[PBE0-D3(BJ)//ωB97X-D3(BJ)] I⁺ fragment ion production via e⁻ + IrI4 → IrI3 + I⁺ + 2e⁻ in the gas phase (remark: not checked against measurements; includes a large, rough spin-orbit shift; a ground state's spin is unsure): 0 K thermochemical threshold energy = 12.43 eV
[CCSD(T)//ωB97X-D3(BJ)] H⁺ fragment ion production via e⁻ + MoH2Cl4 → MoHCl4 + H⁺ + 2e⁻ in the gas phase (remark: not checked against measurements; some of this molecule's thresholds have a large triples correction; the neutral has a lower form): 0 K thermochemical threshold energy = 15.18 eV
[PBE0-D3(BJ)//ωB97X-D3(BJ)] dissociative electron attachment to gas-phase FeBr(CO)3 yielding Br⁻ and Fe(CO)3 (remark: not checked against measurements; a ground state's spin is unsure): 0 K thermochemical threshold energy = -0.26 eV
[ωB97M-V//ωB97X-D3(BJ)] CoCl2⁻ + H2O channel of dissociative attachment to CoCl2(OH2) in the gas phase (remark: not checked against measurements): 0 K thermochemical threshold energy = -1.84 eV